First-principles data

Formula & Space group & Theory & Result \\
\hline
In$_6$GaP$_3$As$_4$ & R3m, #160 & PET-OMat-S (machine-learned potential) & c$_{44}$ 25.32 GPa; Poisson's ratio (Voigt–Reuss–Hill average) 0.272; calculated Vickers hardness (empirical relation) 4.343 GPa; longitudinal wave speed c$_L$ in a polycrystal 4.292 km s⁻¹; polycrystalline shear wave velocity 2.403 km s⁻¹; Θ$_D$ (elastic) 264.1 K \\
Ga$_6$PSb$_5$ & P3m1, #156 & PET-MAD-S 1.6 (machine-learned potential) & c$_{44}$ 27.76 GPa; Poisson's ratio (Voigt–Reuss–Hill average) 0.243; calculated Vickers hardness (empirical relation) 4.913 GPa; longitudinal wave speed c$_L$ in a polycrystal 4.237 km s⁻¹; polycrystalline shear wave velocity 2.470 km s⁻¹; Θ$_D$ (elastic) 270.4 K \\
Ir$_2$PdAl$_3$ & P4/mmm, #123 & PET-OMat-S (machine-learned potential) & c$_{44}$ 100.9 GPa; Poisson's ratio (Voigt–Reuss–Hill average) 0.302; longitudinal wave speed c$_L$ in a polycrystal 5.219 km s⁻¹; polycrystalline shear wave velocity 2.777 km s⁻¹; Θ$_D$ (elastic) 383.1 K \\
Sr$_2$Si$_3$Al & P-6m2, #187 & MACE-MPA-0 (machine-learned potential) & c$_{44}$ 33.59 GPa; Poisson's ratio (Voigt–Reuss–Hill average) 0.267; longitudinal wave speed c$_L$ in a polycrystal 5.288 km s⁻¹; polycrystalline shear wave velocity 2.980 km s⁻¹; Θ$_D$ (elastic) 343.0 K \\